{"compound": "hydroxylated anatase TiO2 (001) facet with 4.7 singly coordinated OH groups per nm²", "system": "F atom (bonded to Hf, and to Ti of the surface; one of 3 alike) of intact adsorbed HfF4, at a coverage of 0.78/nm²", "method": "PBEsol ΔSCF on r2SCAN+rVV10 geometries", "remark": "its lab check passed, but had no case like this; the real surface's full reconstruction is left out", "F 1s BE (vs. E_vac of the adsorbate-free surface, one-point calibration to experiment) [eV]": 690.31}
{"compound": "product complex of the gas-phase ligand exchange TiCpCl3 + Zn(C2H5)2 → Ti(C2H5)CpCl2 + Zn(C2H5)Cl", "system": "spin singlet", "method": "ωB97X-D3(BJ)", "S − S(separated reactants) at 298 K and 1 bar [J/(mol K)]": -196.6, "d(Cl–Zn) of the shorter extra bond linking the two reactants [Å]": 2.78, "Cl-Zn Mayer bond index for the shorter of the additional bonds between the reactant fragments": 0.15, "r(Cl-Zn) for the longer additional inter-reactant bond [Å]": 2.80, "Cl–Zn Mayer bond order (longer extra bond linking the reactants)": 0.14, "net Hirshfeld charge on the first reactant moiety [e]": -0.11}
{"compound": "pristine InP(110)", "system": "reaction As(CH3)3(g) → As(CH3)2* + CH3* (dissociative adsorption; As(CH3)2 goes to the P atom and CH3 to the In atom) at two bonded surface atoms (bare In and bare P), simulation box cross-sectional area: 1.47 nm2", "method": "r2SCAN+rVV10", "final-state As–P bond length (new bond) [Å]": 2.34, "final-state C–In bond length (new bond) [Å]": 2.17}
{"compound": "antipolar orthorhombic (Pbca) Hf0.25Zr0.75O2 with Gd on 6.25% of the cation sites and compensating vacancies on 1.56% of the O sites", "system": "stress-free, one quasi-random Zr23Hf7Gd2O63 cell", "method": "r2SCAN+rVV10", "remark": "not checked against measurements", "energy relative to the polar orthorhombic Pca2_1 phase [meV per formula unit]": -10.7}
{"compound": "amorphous In-Ga-Zn-O (In:Ga:Zn = 3:2:1)", "system": "Zn atom (bonded to 4 O; to 5 O without the defect; 2.53 Å from the defect) at an O vacancy (charge +2; the missing O was bonded to 2 In, 1 Ga and 1 Zn; nearest metals In at 2.5 Å, Zn at 2.5 Å, In at 2.6 Å, Ga at 3.1 Å and Ga at 3.1 Å)", "method": "r2SCAN", "remark": "not checked against measurements; a learned potential made the glass; without the cell's charged background, about 0.2 eV higher per unit of positive charge; with the core hole its sign may differ", "initial-state zinc 1s core-electron binding energy minus its mean value in the film without defects [eV]": -0.14, "initial-state chemical shift of the Zn 1s XPS binding energy from the same atom's defect-free value [eV]": -0.30}
{"compound": "perovskite BaTiO3 with 2 Na substituting for Ba and 1 O vacancy per 8 formula units", "system": "most stable configuration found, fully relaxed, Pm symmetry, pseudocubic a ≤ b ≤ c, clamped single-domain values at 0 K", "method": "r2SCAN+rVV10 with PBEsol's Born charges and ε∞", "remark": "this method missed its lab check; a very soft mode makes the permittivity uncertain along one axis; the cell is polar, so this may be a frozen ferroelectric's response; its force constants are noisier than usual", "average static dielectric constant": 290, "static dielectric constant ε_0 in the a direction": 780, "ε_b(0)": 61.0, "total (ionic + electronic) dielectric constant in the c direction": 23.0}
{"compound": "c-In2O3", "system": "magnesium substitutional on indium next to a molybdenum substitutional on indium (MgIn–MoIn), charge +1, spin 1/2, on the In site with 6 O at a mean 2.18 Å and the In site with 6 O at a mean 2.19 Å, about C1 symmetry, nucleus: In with 6 O at 2.12 to 2.27 Å, 3.4 Å from the atom with the most spin", "method": "PBEsol on HSE06 geometries", "quadrupolar coupling constant C_Q of ¹¹⁵In [MHz]": 121, "net unpaired spin inside the atomic Voronoi polyhedron [electrons]": 0.013}
{"compound": "HfO2", "system": "Hf recoil, monoclinic (baddeleyite), β = 99° with a < b < c, 7-coordinated by O, N = 192, T = 0 K, recoil direction d = [0.39 -0.19 -1], 57° from the direction to a bonded neighbour, 1.2 Å miss distance from the O atom 3.5 Å ahead, one trajectory, recoil energy 42.8 eV", "method": "PBEsol on r2SCAN geometries", "remark": "not checked against measurements; may be off, as a trajectory didn't conserve energy well", "maximum potential energy along the trajectory relative to the perfect crystal [eV]": 28.35}
{"compound": "TiN(111), with a full layer of NH in the places of the next N", "system": "W atom (in F5W; bonded to 5 F, and to N of the surface) of the adsorbed product of the step N-H* + WF6 → N-WF5* + HF, coverage 1.08 per nm²", "method": "r2SCAN on r2SCAN+rVV10 geometries", "remark": "an idealized termination; the product may have lower forms", "ground-state Bader charge of W [e]": 3.16, "q_Bader(W) with the core hole (hole charge included) [e]": 2.78, "number of electrons gained by the adsorbate on core-hole formation from Bader analysis, which overestimates the charge transfer": 1.25}
{"compound": "gas-phase proton-transfer reaction HfCl2F2 + HF → HfClF3 + HCl", "method": "ωB97M-V//ωB97X-D3(BJ)", "remark": "this method missed its lab check on transition metals' reaction enthalpies", "H(products) − H(reactants) at 298 K [kJ/mol]": -24.3, "Gibbs free energy of reaction at 100 °C and 1 bar [kJ/mol]": -24.3, "Gibbs free energy of reaction at 200 °C and 1 bar [kJ/mol]": -24.4, "Gibbs free energy of reaction at 300 °C and 1 bar [kJ/mol]": -24.6, "Gibbs free energy of reaction at 400 °C and 1 bar [kJ/mol]": -24.7}
{"compound": "wurtzite CdSe (P63mc) with an Br-for-Se substitution level of 2.78%, 4.9×10²⁰ per cm³", "system": "neutral dopants in a periodic supercell, lattice constants fixed at the undoped r2SCAN+rVV10 values, without SOC", "method": "r2SCAN", "remark": "not checked against measurements", "Fermi level position above the CBM [eV]": 1.082}
{"compound": "bare Ru(0001)", "system": "gain peak (mostly the antisymmetric deformation of CH3 bonded to Ru and Si) in the infrared difference spectrum (after less before, reacting groups only, field normal to the surface, 20 cm-1 line width) of the step SiHMe3 → SiMe3* + H*, 1.0 nm² cell", "method": "r2SCAN+rVV10", "remark": "not checked against measurements; the product may have lower forms", "height-matched single-line IR intensity gained per simulation cell [km/mol]": 1.8}
{"compound": "aqueous conversion of [Ce(C6H5O3)(H2O)6]²⁺ (dodecahedral, doublet, ligand bound by 1 carbonyl O and 1 phenolic O) to [Ce(C6H5O3)(H2O)7]²⁺ (dodecahedral, doublet, ligand bound by 1 phenolic O)", "system": "balanced by liquid water; ligand, in any protonation state: maltolate", "method": "PBE0-D3(BJ)/SMD//B3LYP-D4 with no outer waters", "remark": "not checked against measurements", "ΔG°(25 °C) [kJ/mol]": 19.8}
{"compound": "ZnO", "system": "carbon substitutional on oxygen (CO), defect charge +4, off-center C resembling an interstitial next to a vacancy, scattering by free carriers excluded, 1e20 defects per cm³", "method": "r2SCAN + T-matrix and Boltzmann transport", "remark": "this method missed its lab check on dopants that give free carriers; the longest shear waves are probably too slow; rough, as an atom is too loosely held to be harmonic", "average phonon-defect scattering rate at 0.5 THz due to the mass difference only [ns⁻¹]": 4.5e-05, "average phonon-defect scattering rate at 1 THz due to the mass difference only [ns⁻¹]": 0.00062}
{"compound": "ordered Hf0.5Zr0.5O2", "space_group": "No. 7", "system": "magnesium substitutional on hafnium next to a missing oxygen atom (MgHf–VO), polar orthorhombic phase, Hf and Zr in alternate (001) planes, charge -1, spin 1/2, on the O site with 2 Hf and 1 Zr at a mean 2.11 Å, about C1 symmetry, nucleus: O with 1 Hf at 2.07 Å and 2 Zr at 2.07 to 2.17 Å, 4.21 Å from the atom with the most spin", "method": "HSE06", "p-orbital spin population in the atom's PAW sphere [electrons]": 0.008}
{"compound": "surface-hydroxylated m-ZrO2(001) (7.5 OH_br/nm²)", "system": "Zr atom (in C6H18N3Zr; bonded to 3 N, and to 3 O of the surface) of the adsorbed product of the step O-H* + Zr(NMe2)4 → O-Zr(NMe2)3* + HNMe2, at a coverage of 0.93/nm²", "method": "HSE06 ΔSCF on r2SCAN+rVV10 geometries", "remark": "not checked against measurements; the product may have lower forms; less sure for a transition metal in a compound", "Zr 3d5/2 chemical shift relative to Zr bonded to 4 N in gaseous Zr(N(CH3)2)4 [eV]": 0.43}
{"compound": "(2×1)-reconstructed Ge(100) with one H on every dimer atom after H→F exchange of 3.1 per nm²", "system": "periodic surface cell, 1.28 nm² in area", "method": "r2SCAN+rVV10", "remark": "this method missed its lab check on level shifts", "highest occupied energy level in the top half of the slab with respect to vacuum [eV]": -6.07, "local LUMO energy in the slab's upper half (vacuum level as zero) [eV]": -4.67}
{"compound": "AlRh", "space_group": "No. 221", "system": "iron substitutional on rhodium (FeRh), Δμ_i ≤ 0 and vacancy E_f ≥ 0 as the only bounds on the rich limits, no limits from other compounds", "method": "r2SCAN", "remark": "not checked against measurements", "heat of solution of bulk iron at the Rh-rich limit [eV]": 1.59, "heat of solution of bulk iron at the Al-rich limit [eV]": -0.19}
{"compound": "O vacancy in the vicinity of the a-HfO2/a-La2O3 interface", "system": "2.3 Å from interface 1 in a-HfO2, coordinated by 3 Hf", "method": "HSE06", "remark": "one site in one model", "total spin magnetic moment (q = 0) [μB]": 0.00, "shortest Hf-Hf distance across the vacancy in charge state 0 [Å]": 3.22}
{"compound": "uncovered (110) face of molybdenum", "system": "band of the antisymmetric C-H stretch of CH3 bonded to Mo and Si (2 modes per cell) at the reacting site before the step F* + SiMe3* → SiMe3F (earlier: SiMe3F dissociates at its bond to F), computational cell 1.1 nm² in area", "method": "r2SCAN+rVV10", "mean internuclear distance r of the bonds taking part in the stretch [Å]": 1.094, "Cartesian force constant of the bonded pair projected onto the bond axis [eV/Å²]": 30.3}
{"compound": "a-GaZnO (Ga:Zn = 5:1)", "system": "O atom (of a hydroxyl; neighbours Ga at 1.97 Å (which has 4 O), Ga at 2.22 Å (5 O), Zn at 2.22 Å (5 O); H at 0.972 Å; 0.97 Å from the defect) at interstitial H (charge -1; as a hydroxyl; nearest metals Ga at 2.2 Å, Zn at 2.5 Å, Ga at 2.5 Å, Ga at 2.7 Å and Ga at 3.1 Å)", "method": "HSE06 on r2SCAN geometries", "remark": "such values missed their lab check; a learned potential made the glass; metals trap two of the electrons; includes a lasting rearrangement of the glass; the sign means little, as η is near 1", "¹⁷O quadrupole coupling constant (C_Q) [MHz]": 4.94, "electric-field-gradient (EFG) asymmetry η": 0.99}
{"compound": "zinc-blende Si0.5Ge0.5", "space_group": "No. 216", "system": "boron substitutional on germanium next to an interstitial oxygen atom (B_{Ge}–O_{i}), an ordered alloy, charge -1, Cs symmetry, local vibrational mode: the 7th highest of 11, mostly of atoms other than the defect's O and B", "method": "r2SCAN", "mode frequency (harmonic) [cm⁻¹]": 421}
{"compound": "*AlClI3 → *AlI3 + *Cl on NiAl(100) (Al-terminated)", "method": "harmonic transition-state theory on optB88-vdW//rev-vdW-DF2", "remark": "the same calculation in rev-vdW-DF2 missed its lab check on barriers", "log10 of the reverse reaction rate per site in s⁻¹ at unit coverages and 300 °C": 11.4}
{"compound": "bulkward diffusion of B at tetragonal-phase MoSi2(110) (Mo/Si termination)", "system": "1.9 B nm⁻², initial state: lowest-energy site ≤ 2.15 Å deep, final state: lowest-energy site 2.15–4.3 Å deep", "method": "BEEF-vdW on rescaled rev-vdW-DF2 geometries", "remark": "not checked against measurements; metastable, as a structure with a displaced host atom lies lower; the saddle leads to a state with a displaced host atom", "overall energy barrier without zero-point correction [eV]": 1.91}
{"compound": "LiF", "space_group": "No. 225", "system": "under (111)[11-2] shear, all other stress components relaxed", "method": "r2SCAN", "remark": "past the first instability in r2SCAN", "d(Li–F) of the most stretched bond at shear strain γ = 21% [Å]": 2.141, "d(Li–F) of the most stretched bond at shear strain γ = 24.5% [Å]": 2.172, "d(Li–F) of the most stretched bond at shear strain γ = 28% [Å]": 2.206, "d(Li–F) of the most stretched bond at shear strain γ = 31.5% [Å]": 2.240, "d(Li–F) of the most stretched bond at shear strain γ = 35% [Å]": 2.276, "d(Li–F) of the most stretched bond at shear strain γ = 38.5% [Å]": 2.313}
{"compound": "amorphous In-Ga-Zn-O (In:Ga:Zn = 1:2:1)", "system": "Ga atom (bonded to 4 O; 2.64 Å from the defect) at interstitial H (charge -1; as a hydroxyl; nearest metals Zn at 2.3 Å, Zn at 2.4 Å, Ga at 2.6 Å, Zn at 2.8 Å and Ga at 3.1 Å)", "method": "r2SCAN", "remark": "such values missed their lab check; a learned potential made the glass; metals trap two of the electrons, and in HSE06 such forms are almost never as stable as charge +1", "gallium-71 quadrupolar coupling C_Q [MHz]": -17.3, "electric-field-gradient (EFG) asymmetry η": 0.69}
{"compound": "α-cristobalite SiO2(101) with 4.9 single silanols per nm²", "system": "band of the Hf-O stretch of O bonded to Hf and Si (mixed with the symmetric Si-Cl stretch of Cl bonded to Si; skeletal bend at Si bonded to three Cl and O; one mode per cell) at the reacting site after the step Hf-O-H* + SiCl4 → Hf-O-SiCl3* + HCl (earlier: HfCl4 binds at O-H and loses Cl as HCl, then H2O replaces the grafted group's Cl with OH, releasing HCl (three times)), 1.6 nm² cell", "method": "rev-vdW-DF2", "remark": "not checked against measurements; the product may have lower forms", "out-of-plane IR intensity per cell [km/mol]": 0.0}
{"compound": "CuAl2", "space_group": "I4/mcm", "system": "Cd migration by the vacancy mechanism, on Al's site, paired with a vacancy of Al", "method": "RPBE on r2SCAN geometries", "remark": "the same calculation in r2SCAN missed its lab check; an upper bound", "Q at fixed vacancy concentration [eV]": 0.44}
{"compound": "6-layer WSe2 stacked AbA BcB CaC BcB CaC AbA from bottom to top", "system": "stacking written from the bottom layer up, anion sites capitalized", "method": "r2SCAN+rVV10", "remark": "not checked against measurements", "mean electrostatic potential at the atomic positions in layer 5 referenced to that in layer 4 (bottom layer counted first) [mV]": -48.4, "net electron transfer from layer 4 to the overlying layer 5 [×10¹² cm⁻²]": 1.48, "mean electrostatic potential at the atomic positions in layer 6 referenced to that in layer 5 (bottom layer counted first) [mV]": -54.9, "net electron transfer from layer 5 to the overlying layer 6 [×10¹² cm⁻²]": 1.50}
{"compound": "aqueous conversion of [Sn(C2H4NO2)(OH)(H2O)] (distorted seesaw, singlet, ligand bound by 1 amine N and 1 carboxyl O) to [Sn(C2H4NO2)(OH)] (trigonal pyramidal, singlet, ligand bound by 1 amine N and 1 carboxyl O)", "system": "balanced by liquid water; ligand, in any protonation state: glycinate", "method": "ωB97M-V/SMD//B3LYP-D4 with no outer waters", "remark": "not checked against measurements", "ΔG°(25 °C) [kJ/mol]": -6.6}
{"compound": "amorphous In-Ga-Zn-O (In:Ga:Zn = 1:3:6)", "system": "O atom (bonded to 1 In, 1 Ga and 1 Zn; 3.00 Å from the defect) at an O vacancy holding one H (charge +1; as H on metal; the missing O was bonded to 1 Ga and 3 Zn; nearest metals Zn at 1.8 Å, Zn at 1.8 Å, Zn at 2.7 Å, Zn at 2.9 Å and Ga at 2.9 Å)", "method": "HSE06 on r2SCAN geometries", "remark": "such values missed their lab check; a learned potential made the glass; includes a lasting rearrangement of the glass", "¹⁷O quadrupole coupling constant (C_Q) [MHz]": 4.51}
{"compound": "regular N atom near the interface of Si4O5N2 on Si(001)", "system": "0.1 Å into the amorphous Si4O5N2 from interface 2, total charge +1, reaction: H in a bond of the channel → H on the interface's N", "method": "r2SCAN", "remark": "one path at one site in one model; the reactants have a lower arrangement; not checked against measurements", "forward reaction barrier [eV]": 1.31, "reaction energy, ΔE [eV]": -0.52}